DFT results

DFT (r2SCAN) predicts that Th5Si3 (P63/mcm) has a shear modulus μ of 44 GPa and a Young's modulus of elasticity of 112 GPa.